DFT-r2SCAN run on orthorhombic NiSnP (Pbca, orthorhombic) finished: atomic volume = 16.7 Å3/atom
r2SCAN+rVV10 run on MgCdGe2As4 (I-4) finished: net magnetic moment μ = 0.00 μB/atom